DFT results

## Sr(10-10) [P63/mmc] on an InP(111)A [F-43m] substrate, lattice match 2
r2SCAN+rVV10 results
remark: this method failed a lab check: work of separation
work of separation: 2.13 J/m²

## Fm-3m Ag(100) on Cc Ga2Se3(010)
r2SCAN+rVV10 results
shortest distance across: 2.53 Å
interface dipole: -0.519 eV